Computed values

orthorhombic perovskite HoGaO$_3$ by HSE06 (remark: 4f levels left out) -> theoretical lowest direct bandgap 5.81 eV
monoclinic PaO(CO$_3$)(OH) in P2$_1$ by HSE06 -> theoretical lowest direct bandgap 3.93 eV
cubic Sr$_4$GeP$_4$ in P$\bar{4}$3n by HSE06 -> theoretical lowest direct bandgap 1.76 eV, theoretical band gap with SOC 1.73 eV
orthorhombic Cd$_4$Se$_3$S in Pmn2$_1$ by HSE06+D3 -> theoretical lowest direct bandgap 1.78 eV, theoretical band gap with SOC 1.67 eV, crystal density 5.55 g/cm3, energy above the lowest-energy combination of other phases 3 meV/atom